compound & symmetry & case & experimental value & theory & computed band gap [eV] \\
\hline
CaSe$_{3}$ & Pmm2 & - & - & DFT-PBEsol & 0.0 \\
ordered InTe$_{0.25}$Se$_{0.375}$S$_{0.375}$ & P3m1 & - & - & r2SCAN+rVV10 & 0.6 \\
tetragonal barium metatitanate & - & - & band gap = 3.2 eV (tetragonal) & DFT-PBE & 1.9 \\
In₆TeSSe₄ & - & two-dimensional (2D) nanosheet & - & HSE06@PBE & 2.2 \\